{"compound": "ZnCd₃S₄", "space_group": "P6₃mc", "method": "HSE06", "remark": "doubtful: it includes the strain energy of another functional's geometry", "mixing enthalpy with respect to P63mc CdS and P63mc ZnS [meV/atom]": 6.789}